Computed values

Crystal, Space group, System, Method, Remark, Result
LaYZnAl, F-43m, "Hf substituting for La, 1 in 8", rev-vdW-DF2, -, density of electronic states g(E) within roughly 0.4 eV on either side of the Fermi level 0.739 states/eV per atom
SiTe, Cmc21, "S substituting for Te, 8.33% S", r²SCAN+D3(BJ), -, "unit-cell edge length a 3.787 Å; b 14.74 Å; unit-cell edge length c 4.045 Å; ⟨dNN⟩ (dopant site, 2-fold coordination) 2.183 Å; per-atom volume change ΔV/V0 -1.487 %"
CoCu2Al3, P3m1, "(11-20) surface, 4.1 Å film", r²SCAN, -, mean NN distance 2.443 Å; film thickness t from the outermost nuclear positions 2.956 Å; minimum nearest-neighbour distance 2.306 Å
K2CdSn, "Cmcm, no. 63", -, PBEsol, -, computed gap between the highest occupied and lowest unoccupied levels 0.000 eV
U2Ni12P7, "P-6, no. 174", -, N12, -, density of electronic states g(E) within roughly 0.4 eV on either side of the Fermi level 0.998 states/eV per atom; DOS spin polarization near EF 28.66 %; maximum local spin moment 1.747 μB
VRuRhZn, F-43m, -, HSE06, -, density of electronic states g(E) within roughly 0.4 eV on either side of the Fermi level 0.277 states/eV per atom
Mg2AuAg, "Fm-3m, no. 225", -, PBEsol, -, enthalpy of formation -0.44 eV/atom
(100) In2BSb3 surface, "I-4m2, no. 119", film thickness 8.5 Å, r²SCAN, -, surface energy γ 0.38 J/m²
InGa4ScN6, Pmm2, -, HSE06, -, average volume per atom 12.5 A^3/atom
ordered In0.875Al0.125Sb, "P1, no. 1", "Pb_In center (site 7 of 7), site fraction 1/14", PBEsol, -, computed gap between the highest occupied and lowest unoccupied levels 0.000 eV
Pb6SeTe5, "Pmmm, no. 47", "neutral V_Te center (site 3 of 3), simulation box of 24 atoms", HSE06, -, computed largest energy gap near the Fermi level 0.546 eV; computed gap between the highest occupied and lowest unoccupied levels 0.546 eV
(10-10) Hf2Zr7 surface, "P-62m, no. 189", film thickness 7.5 Å, PBEsol, -, surface energy γ 1.87 J/m²
Hg2SO4, P2/c, "neutral Hg vacancy, 28-atom cell, from the pure elements", MACE-MPA-0+D3(BJ) (machine-learned potential), -, E_f 2.23 eV
B20 RuGe, "P2_13, no. 198", "Cl_Ge center, x_Cl = 12.5%", PBEsol, -, cell spin magnetic moment 0.980 μB; maximum local spin moment 0.139 μB
Hf3NbAl8, "Cm, no. 8", "Si_Al center (site 2 of 4), site fraction 1/24", PET-MAD-S 1.6 (machine-learned potential), -, energy of substitution 0.25 eV
Sc2AgSi2, "P4/mbm, no. 127", -, BLYP, -, density of electronic states g(E) within roughly 0.4 eV on either side of the Fermi level 0.512 states/eV per atom
ordered Hf0.5Ti0.5S2, "C2/m, no. 12", -, rVV10, without LO-TO splitting, maximum zone-center phonon frequency (no LO-TO splitting) 338 cm-1
Mg6Ir2Ag, "P-3m1, no. 164", -, r²SCAN+rVV10, -, density of electronic states g(E) within roughly 0.2 eV on either side of the Fermi level 0.406 states/eV per atom
BaV2F6, "P-31m, no. 162", "neutral H_i center, simulation box of 27 atoms", HSE06, not the ground state, computed largest energy gap near the Fermi level 2.926 eV; computed gap between the highest occupied and lowest unoccupied levels 0.195 eV; cell spin magnetic moment 17 μB; maximum local spin moment 2.383 μB
InGa7PSb7, "Cm, no. 8", "Al_Ga center (site 6 of 7), site fraction 1/14", HSE06, -, computed largest energy gap near the Fermi level 0.793 eV; computed gap between the highest occupied and lowest unoccupied levels 0.793 eV
Au2Ag6Sb, Immm, "(010) surface, 8.7 Å film", HISS, doubtful: it includes the strain energy of another functional's geometry, surface energy γ 0.83 J/m²
LuPtAs, "P6_3/mmc, no. 194", "Si_As center, x_Si = 8.33%", HSE06, -, density of electronic states g(E) within roughly 0.4 eV on either side of the Fermi level 0.220 states/eV per atom
BaCa2Au2, Cmc21, "neutral Au vacancy (7-fold site), 30-atom cell, from the pure elements", WC, doubtful: it includes the strain energy of another functional's geometry, E_f 1.47 eV
Rh4ScSn7, "Immm, no. 71", near configuration, SevenNet-0 (machine-learned potential), -, pair interaction energy (negative = attractive) 0.087 eV
FeSb2O6, -, "(100)-oriented film, approx. thickness 9 Å, S instead of the outermost O", PBEsol, -, mean NN distance 2.029 Å; z_max − z_min of the atomic positions 10.25 Å; distance from a substituted site to the nearest host atom in the film 2.210 Å
(001) CoCr2Te4 surface, "C2/m, no. 12", film thickness 11.6 Å, HSE12, -, density of electronic states g(E) within roughly 0.2 eV on either side of the Fermi level 0.256 states/eV per atom; DOS spin polarization near EF 75.19 %; maximum local spin moment 3.688 μB
Ga2Al3BSb5As, "Cm, no. 8", -, PBEsol, -, excess enthalpy over a mechanical mixture of Cm Ga2Al3BAs6 and Cm Ga2Al3BSb6 9.618 meV atom⁻¹
ZrRhAl2, P4/mmm, "neutral Zr interstitial, 32-atom cell", PBEsol, -, density of electronic states g(E) within roughly 0.4 eV on either side of the Fermi level 0.519 states/eV per atom
SnC2O4, "C2/c, no. 15", "Si_C center, site fraction 1/12", RS-DDH, -, computed largest energy gap near the Fermi level 4.197 eV; computed gap between the highest occupied and lowest unoccupied levels 4.197 eV
IrAgCu2Al4, "P3m1, no. 156", -, r²SCAN, -, density of electronic states g(E) within roughly 0.4 eV on either side of the Fermi level 0.225 states/eV per atom
Ca4GeSe5, "I4, no. 79", "Sn_Ge center, site fraction 1/4", r²SCAN, -, "unit-cell edge length a 9.360 Å; unit-cell edge length c 5.930 Å; ⟨dNN⟩ (dopant site, 6-fold coordination) 3.012 Å; per-atom volume change ΔV/V0 0.819 %"
LaAuIn3, "Fmm2, no. 42", -, PET-OMAD-S (machine-learned potential), -, K0 63 GPa